First-principles data

CsBeBr3 [Cmc21], (010) surface, 14.2 Å film
functional: DFT (r2SCAN)
remark: doubtful: the cells may differ in a second way, such as a distortion that only some of them made, so their differences needn't come from the stated change
slab thickness d between the centres of the outermost atoms: 11.26 Å

Ga6N2As3Sb [Pmm2]
functional: r²SCAN+SOC
remark: doubtful: it includes the strain energy of another functional's geometry
formation energy per atom: -0.23 eV atom⁻¹